Calculated properties

Within r2SCAN meta-GGA, BaCu2O4 [Cmmm] is found to have a volume of 16 Å3/atom. MoO2 [I41/a] was studied in r2SCAN meta-GGA, where its K_0 equals 285 GPa. the Ti2Be3Ga (20-21) surface [#194] was studied in r2SCAN meta-GGA, where its surface energy per unit area equals 2.2 J/m^2. Within r2SCAN meta-GGA, the Mg13Cd4Al12 (110) surface [#217] is found to have a surface energy per unit area of 0.7 J/m^2. the Na3RhAu2Sn3 (11-21) surface [#189] was studied in r2SCAN meta-GGA, where its surface energy per unit area equals 0.6 J/m^2. Within r2SCAN+rVV10, La2ZrS5 [Pnma] is found to have a shear modulus of 43 GPa and an elastic modulus (E) of 110 GPa. In8Ga24BiP31 [Cm] was studied in r2SCANh, where its E_form equals -0.4 eV atom⁻¹. Within r2SCAN meta-GGA, the AgMg8Cd7Te16 (3-10) surface [#1] is found to have a surface energy per unit area of 0.3 J/m^2. Ba2Be2Al2O7 [#149] was studied in r2SCAN meta-GGA, where its volume equals 14 Å3/atom. Within r2SCAN+rVV10, CaSb3S3Br5 [#6] is found to have a net spin moment of 0.0 Bohr magnetons per atom. A single copper impurity atom in ZnZr4N3 [#194] was studied in r2SCAN meta-GGA, where its E_sol(Cu) equals 0.20 eV, its enthalpy of solution of Cu at saturation equals 0.36 eV, its Cu solute misfit volume ΔV equals -2.3 Å^3 and its ΔH_sol(saturation) − ΔH_sol(elemental reference) equals 0.16 eV. thallous chloride (TlCl) [#63] was studied in r2SCAN+rVV10, where its calculated density equals 6.77 g/cm3, its decomposition energy (negative if stable) equals 14 meV per atom and its cohesion energy equals 3.01 eV atom⁻¹. As measured, TlCl (Pm-3m) has a density of 7 g/cm³ (288 to 298 K) and a cohesive energy of 2.6 eV per atom. Within DFT (PBEsol), Ca4ScGaAl2O10 [#14] is found to have a calculated density of 3.71 g/cm3 and a decomposition energy (negative if stable) of 36 meV per atom. CaNi7O14 [#147] was studied in r2SCAN+U+rVV10, where its calculated density equals 4.40 g/cm3 and its decomposition energy (negative if stable) equals 134 meV per atom. Within r2SCAN meta-GGA, the (01-15) surface of Y2Al2Si2As [R-3m] (remark: on (01−15), N next to Al, H to Al and Si) is found to have an energy barrier for dissociating gaseous NH3 on the surface (r²SCAN) of 0.02 eV, a NH3 dissociation barrier relative to the adsorbed molecule at the r2SCAN level of 1.04 eV and a transition-state (TS) energy for NH3 splitting at the r2SCAN level of 0.02 eV. Sc2ReSi2 [#12] was studied in r2SCAN meta-GGA, where its calculated density equals 6.28 g/cm3, its decomposition energy (negative if stable) equals 37 meV per atom, its cohesion energy equals 5.71 eV atom⁻¹ and its electronic density of states at the Fermi level N(E_F) equals 0.45 per eV per atom. Within r2SCAN meta-GGA, the (10-12) surface of ScReC2 [P63/mmc] is found to have a work function of 4.6 eV. Ru2MnIn [Fm-3m] was studied in r2SCAN meta-GGA, where its calculated density equals 10.36 g/cm3, its decomposition energy (negative if stable) equals 106 meV per atom, its cohesion energy equals 4.59 eV atom⁻¹ and its electronic density of states at the Fermi level N(E_F) equals 0.66 per eV per atom. The (101) surface of RbCd2AlTe4 [I-42m] was studied in r2SCAN+rVV10, where its surface energy per unit area equals 0.2 J/m^2. Within r2SCAN meta-GGA, CoOs4Ir4Au [P-3m1] is found to have a weighted surface energy γ̄ (Wulff shape) of 1.39 J/m^2, an area fraction of the dominant facet family in the Wulff shape of 65 %, a flatness of the minimum-surface-energy crystal shape of 3.5, an elongation of the Wulff shape of 1, a Wadell sphericity of the Wulff polyhedron of 0.68 and a formation energy of a 5 nm nanoparticle of 0.264 eV atom⁻¹. Within r2SCAN meta-GGA, nickel monosilicide (NiSi) [#129] is found to have a net spin moment of 0.0 Bohr magnetons per atom. Bi2CrVO8 [#82] was studied in r2SCAN+U, where its volume equals 13 Å3/atom. Ti2B16ON16(BO3)2 [P-3] was studied in r2SCAN meta-GGA, where its net spin moment equals 0.0 Bohr magnetons per atom. Bi3SbSe6 [#11] was studied in r2SCAN+rVV10, where its net spin moment equals 0.0 Bohr magnetons per atom.